r2SCAN meta-GGA predicts that Bi$_{2}$Gd$_{3}$O$_{8}$ in Cm has an atomic volume of 15.6 Å³/atom.
r²SCAN+rVV10 predicts that Br$_{2}$CdCl$_{2}$Cs$_{2}$ in I4/mmm has an atomic volume of 34.8 Å³/atom.